crystal  symmetry  system  theory  remark  result
the reaction Ru(C6H6)(tmm)* → Ru(tmm)* + C6H6* on Ru(0001) precovered with 7.5 CO per nm²  -  1.59 nm² cell, tmm: trimethylenemethane  harmonic transition-state theory on rev-vdW-DF2  this method missed its lab check on clean surfaces' barriers; DFT didn't follow the whole path; may be too fast, as any rise to the separated fragments isn't counted  log10 of the forward rate constant in s⁻¹ (200 °C) 2.0; log10 of the forward rate constant in s⁻¹ (300 °C) 3.9; log10 of the forward rate constant in s⁻¹ (400 °C) 5.2
dimerized silicon (100)-(2×1) with one Si–H bond per dimer atom  -  reaction Si-H* + AlCl3 → Si-Cl* + AlHCl2 (ligand's swap with surface hydrogen), cell area 1.18 nm²  HSE06-D3(BJ)//r2SCAN+rVV10 with a CCSD(T) cluster correction  not checked against measurements  adsorption energy before reaction (negative if bound) -0.82 eV; reaction energy (from the separated reactants to the separated products) 0.57 eV; reaction energy (from the separated reactants to the adsorbed products, before desorption) -0.35 eV; desorption energy of the gaseous product 0.92 eV
ZrSi2  Cmcm  vacancy-assisted sodium migration, Si-site substitution with a V_Si partner, c < a < b setting  PBEsol on r2SCAN geometries  not checked against measurements  solute-vacancy binding energy (positive if they attract) -0.09 eV
MoC  P-6m2  Ag in solid solution, chemical potentials bounded by the elemental phases or spontaneous vacancy formation, competing compounds not considered  optB86b-vdW on r2SCAN geometries  the same calculation in r2SCAN missed its lab check  equilibrium activation energy of diffusion by Mo vacancies, from its most stable site (Mo-rich) 8.55 eV; equilibrium activation energy of diffusion by Mo vacancies, from its most stable site (C-rich) 8.10 eV
Ga2O3 (amorphous)  -  O atom (bonded to 3 Ga; 2.92 Å from the defect) at an O vacancy (charge +2; the missing O was bonded to 3 Ga; nearest metals Ga at 1.6 Å, Ga at 2.0 Å, Ga at 2.1 Å, Ga at 3.6 Å and Ga at 3.6 Å)  r2SCAN  such values missed their lab check; a learned potential made the glass; includes a lasting rearrangement of the glass  quadrupole coupling C_Q of ¹⁷O 6.08 MHz; field-gradient asymmetry η 0.14
amorphous InGaZnO4 with 6.9 OH per nm²  -  band of the antisymmetric Si-O stretch of O bonded to Ga and Si (mixed with the Ga-O stretch of O bonded to Ga and Si; one mode per cell) at the reacting site after the step O-H* + O-SiH2(NHtBu)* → (O)2SiH2* + tBuNH2 (earlier: SiH2(NHtBu)2 binds at O-H and loses NHtBu as tBuNH2), 1.2 nm² cell  rev-vdW-DF2  not checked against measurements; one small patch, and a learned potential made the glass; the product may have lower forms  infrared intensity (per cell, field normal to the surface) 0.0 km/mol
h-BN  P63/mmc  C on N's site next to interstitial H, at the measured lattice, charge 0, atom: C with 1 H at 1.11 Å and 3 B at 1.52 Å, part of the defect  r2SCAN ΔSCF  such values missed their lab check  core-level C 1s binding-energy shift (relative to C on N's site at charge -1) 3.07 eV; initial-state part of the C 1s shift (relative to C on N's site at charge -1) 2.61 eV; final-state (screening) part of the C 1s shift (relative to C on N's site at charge -1) 0.46 eV
the aqueous cleavage of the Al-As bond of Al(OH)2(H2O)-AsH2 (a cluster model of AlAs) by H3PO4  -  3 further explicit waters, etchant at 1 mol/L, a path on which the metal first binds the new group  LC-ωPBE-D3(BJ)/SMD//B3LYP-D4  this method missed its lab check; the metal has fewer neighbors than in many solids, so may react far more easily than its film; the metal may hold too few waters; ωB97M-V's barriers on metals are below measured ones  Gibbs energy barrier at 25 °C (largest rise from the reactants or any minimum reached first) 44.5 kJ/mol; log10 of the Eyring rate per bond in s⁻¹ (25 °C, 1 mol/L of etchant) 5.0